Dy2RePt3Si4 (space group P-4m2) was studied in MACE-MPA-0 (machine-learned potential), where its volume equals 17.2 Å^3/atom.
Fe₂Pt₂PdNi₂ intermetallic (space group C2/m, no. 12) (ε_[001] = -0.5%, uniaxial) was studied in PBEsol, where its magnetic moment equals 1.15 Bohr magnetons per atom.
hafnium carbide (Hf₂C) (space group P-3m1, no. 164) was studied in PBEsol, where its electronic density of states near the Fermi level (within about 0.2 eV) equals 0.654 states/eV per atom, its Fermi-surface average of v_F equals 3.361 10⁵ m/s, its G_Hill equals 69.82 GPa, its aggregate Young's modulus Y (VRH) equals 179.9 GPa, its elastic stiffness constant C11 equals 323.1 GPa and its elastic stiffness constant C12 equals 51.41 GPa.
Ti2HfZrRh12 (space group I4/mmm) (on the lattice of Sc2HfZrRh12) was studied in r2SCAN, where its average nearest-neighbour interatomic distance equals 2.724 Å and its ⟨d⟩ from the Ti site to its 12 NNs equals 2.744 Å.
Within RPA@r²SCAN, ZrRuFePb intermetallic (space group F-43m, no. 216) is found to have a formation enthalpy of -0.13 eV atom⁻¹.
Within SevenNet-l3i5 (machine-learned potential), Cr4TiSe8 (space group P-3m1) is found to have an elastic stiffness constant C44 of 31.16 GPa, a Poisson's ratio (Hill) of 0.252, an aggregate compressional wave velocity V_P of 3.955 km/s, a shear sound speed (polycrystalline) of 2.277 km/s and an elastic-constant Debye temperature T_D of 274.2 K.
VCrFe₄ intermetallic (space group F-43m, no. 216) was studied in PET-OMat-S (machine-learned potential), where its aggregate compressional wave velocity V_P equals 5.785 km/s, its shear sound speed (polycrystalline) equals 3.405 km/s and its elastic-constant Debye temperature T_D equals 494.5 K.
Heusler SnRu₂Zr was studied in MS-B86bl, where its formation enthalpy equals -0.66 eV atom⁻¹.
Within MS0, tantalum tin oxide (Ta₂SnO₆) (space group C2/c, no. 15) (ε_[010] = +2%, uniaxial) is found to have a calculated bandgap energy of 2.37 eV.
Within r²SCAN+SOC, Pt₇Al intermetallic (space group Fm-3m, no. 225) (ε_[111] = +2%, uniaxial) (remark: doubtful: the average over energy may be far from the value at the Fermi level itself, and can even change the other way) is found to have an electronic density of states near the Fermi level (within about 0.2 eV) of 0.945 states/eV per atom.
Within PBEsol, MnNi₅Fe₂ intermetallic (space group I4/mmm, no. 139) (-3% (001) biaxial strain) is found to have an a-axis lattice constant of 3.403 Å, a c-axis length of 14.50 Å, a calculated density of 9.100 g/cm3, an average nearest-neighbour interatomic distance of 2.406 Å, a minimum first-shell distance around Ni of 2.406 Å and a d_max from Ni to its first coordination shell of 2.498 Å.
Within PET-OMat-S (machine-learned potential), La₅PSb₄ (space group I4/mmm, no. 139) (+3.6% (001) biaxial strain) is found to have a volume of 35.8 Å^3/atom.
W4Te7Se (space group Cm) was studied in rev-vdW-DF2, where its volume equals 24.9 Å^3/atom.
TlAgSiSe₄ (space group I-4, no. 82) was studied in r2SCAN, where its elastic stiffness constant C33 equals 42.46 GPa, its elastic stiffness constant C44 equals 21.18 GPa, its Poisson's ratio (Hill) equals 0.273, its aggregate compressional wave velocity V_P equals 3.015 km/s, its shear sound speed (polycrystalline) equals 1.685 km/s and its elastic-constant Debye temperature T_D equals 187.3 K.
Ba3SrAu2O (space group C2/m) was studied in vdW-DF3-opt2, where its electronic density of states near the Fermi level (within about 0.4 eV) equals 0.727 states/eV per atom.
Within r²SCAN+D4, C₄H₁₁NO₂ (space group P2₁/c, no. 14) (at 1.5 GPa) is found to have a m_e* of 1.13 m0.